At the r2SCAN+rVV10 level, the band of the bend of OH bonded to Si (mixed with the Si-O stretch of OH bonded to Si; motion of the slab's own bonds; the lower in wavenumber of 2 such; 2 modes per cell) at the reacting site before the step Zn-O-H* + HfCl4 → Zn-O-HfCl3* + HCl (earlier: ZnMe2 binds at O-H and loses Me as CH4, then H2O replaces the grafted group's Me with OH, releasing CH4) on α-cristobalite SiO2(101) slab bearing 4.9 single silanols (≡Si-OH) per square nanometer of surface (cell area 1.6 nm²) (remark: not checked against measurements) shows an out-of-plane IR intensity per cell of 7.9 km/mol.